DFT results

Calculations on germanium replacing tin in orthorhombic Cd<sub>2</sub>SnO<sub>4</sub> (1 in every 4 substituted) with PET-OMat-S (machine-learned potential) yield a ΔE<sub>sub</sub> of 0.31 eV.